Simulation summary

A (100)-oriented surface of tetragonal MnFe2Pt intermetallic [I4/mmm] (7.2 Å thick layer) was studied in GGA-PBEsol (remark: not the ground state), where its total magnetic moment per atom equals 2.30 Bohr magnetons per atom.

Within BEEF-vdW, monoclinic CoRh3Ni4Cu6 intermetallic [Pm] is found to have a total magnetic moment per atom of 0.41 Bohr magnetons per atom.

Within r²SCAN, D019 Fe3Ge is found to have a total magnetic moment per atom of 1.90 Bohr magnetons per atom. Experiment gives it a saturation moment per atom of 1.65 μB (ε (hexagonal)).

Within r²SCAN+rVV10, a two-dimensional crystal of monoclinic CrClBr2 [C2/m] (2 monolayers) is found to have a total magnetic moment per atom of 0.75 Bohr magnetons per atom.

A (001) film of Ti2Co (about 10 Å thick ({100} on the underlying cubic axes)) was studied in MS-PBEl, where its total magnetic moment per atom equals 0.50 Bohr magnetons per atom.

Within N12, orthorhombic Co5NiPt2 intermetallic [Amm2] is found to have a total magnetic moment per atom of 1.21 Bohr magnetons per atom.

A (010)-oriented surface of monoclinic Ni3Cu intermetallic [C2/m] (7.4 Å thick layer) was studied in HSE06 (remark: doubtful: the run may have ended in a false, metastable or unconverged electronic or spin state), where its total magnetic moment per atom equals 0.74 Bohr magnetons per atom.

A (101)-oriented surface of tetragonal MnFe4Ni5 intermetallic [P4/m] (8.9 Å thick layer) was studied in BLYP, where its total magnetic moment per atom equals 1.81 Bohr magnetons per atom.